Computed values

According to isotropic Eliashberg theory in PBEsol, with spin-orbit coupling, Ti2InN (P63/mmc) has a superconducting temperature by isotropic Eliashberg theory, with spin-orbit coupling of 0.5 K.